Computed values

Al₂CoCu (P4/mmm, tetragonal) | PET-OMat-S (machine-learned potential) | volume 12.4 Å³ per atom
As₂Se₃ (R-3m, rhombohedral), nanosheet, 2-layer stack | PET-OMAD-S+D3(BJ) (machine-learned potential) | cleavage energy 0.71 J/m²
O₆Sr₂TiZr(100) (I4/m, tetragonal), t_film = 5.6 Å | PBE | ionization energy 5.34 eV
FeSi-type CrSi(001), t_film = 6.9 Å | PBE (remark: doubtful) | work function 4.31 eV; vs experiment: CrSi (P213): work function = 3.47 eV (298 K)
HfMo₄Zr (F-43m, cubic) | PBE | formation energy -0.16 eV per atom
Pb₃Se₂Te(010) (P2₁/m, monoclinic), t_film = 8.8 Å | HSE06 (remark: doubtful: the k-points may have missed a band edge, or a crossing of bands) | theoretical smallest direct gap 1.608 eV
LiNiCdIn (F-43m) | PET-OMat-S (machine-learned potential) | longitudinal speed of sound in a polycrystal 4.024 km/s | transverse speed of sound in a polycrystal 2.208 km/s | elastic Debye temperature 289.5 K
Pt2Co3Ni3 (C2/m) | EAM (force field) | bulk modulus 198 GPa